Simulation summary

Within HSE06@PBE, the point defect V_{Mg}× in magnesium aluminum niobium oxide (Mg4AlNbO8) [No. 82] (28 atoms per supercell) is found to have a calculated widest gap near the Fermi level of 3.178 eV, a calculated gap between filled and empty levels of 2.117 eV, a net spin moment of the cell of 2 μB and a largest spin moment on one atom of 0.424 μB. Within PBE0@PBE, ordered Hf0.25Zr0.75O2 [No. 25] is found to have a calculated widest gap near the Fermi level of 6.877 eV and a calculated gap between filled and empty levels of 6.877 eV. The point defect Al_{In}× in ordered Sc0.4In0.2Al0.4N [No. 160] (40 atoms per supercell) was studied in PBE, where its calculated widest gap near the Fermi level equals 0.869 eV and its calculated gap between filled and empty levels equals 0.869 eV. The point defect V_{O}× (site 3 of 8) in ordered Hf0.25Ti0.25Zr0.5SiO4 [No. 5] (24 atoms per supercell) was studied in PW91, where its calculated widest gap near the Fermi level equals 1.093 eV and its calculated gap between filled and empty levels equals 1.055 eV. Within PBE, the point defect Cu_{i}× in cubic perovskite caesium cadmium fluoride [No. 221] (40 atoms per supercell) (remark: doubtful) is found to have a calculated widest gap near the Fermi level of 0.736 eV. Within HSE06@PBE, Ga4AlP2As3 [Cm] is found to have a calculated widest gap near the Fermi level of 1.823 eV and a calculated gap between filled and empty levels of 1.823 eV. GeSi5N8 [Pm] was studied in PBEsol, where its calculated widest gap near the Fermi level equals 3.870 eV and its calculated gap between filled and empty levels equals 3.870 eV. Within r2SCAN+rVV10, ordered In0.75Ga0.25Se [No. 156] is found to have a calculated widest gap near the Fermi level of 0.790 eV and a calculated gap between filled and empty levels of 0.790 eV. The point defect Ir_{i}× in potassium iridium oxide (K4IrO4) [No. 87] (36 atoms per supercell) was studied in HSE06 (remark: doubtful), where its calculated widest gap near the Fermi level equals 1.117 eV. The point defect Pb_{Ga} (site 2 of 5) in Ga5AlP5As [No. 6] (doped with 20% lead) was studied in LAK, where its calculated widest gap near the Fermi level equals 0.342 eV and its calculated gap between filled and empty levels equals 0.000 eV. Within PBE0@PBE, the point defect Sn_{Ge} in ordered Si0.875Ge0.125 [No. 215] (sublattice concentration 1/4) is found to have a calculated widest gap near the Fermi level of 1.495 eV and a calculated gap between filled and empty levels of 1.495 eV. The point defect Sb_{Ge}× in GST-124 [No. 160] (28 atoms per supercell) was studied in TPSS, where its calculated widest gap near the Fermi level equals 0.202 eV and its calculated gap between filled and empty levels equals 0.000 eV. Within PBE, the point defect Mg_{Zn}× in magnesium zinc oxide (Mg2ZnO3) [No. 139] ((001)-oriented, in-plane biaxial strain of +0.75%, supercell size 30 atoms) is found to have a calculated widest gap near the Fermi level of 2.679 eV and a calculated gap between filled and empty levels of 2.679 eV. Within PBE+rVV10L, gallium vanadium carbide (GaVC2) [No. 160] is found to have a calculated widest gap near the Fermi level of 0.565 eV and a calculated gap between filled and empty levels of 0.565 eV. The point defect V_{Nb}× (site 1 of 2) in lanthanum yttrium niobium oxide (LaYNb2O8) [No. 5] (24 atoms per supercell) was studied in PBE, where its calculated widest gap near the Fermi level equals 2.589 eV and its calculated gap between filled and empty levels equals 0.595 eV. Within r²SCAN, germanium(II) sulfide [No. 160] is found to have a calculated widest gap near the Fermi level of 0.258 eV and a calculated gap between filled and empty levels of 0.258 eV. Experiment gives GeS (phase not stated) a band gap of 1.65 eV (indirect, bulk).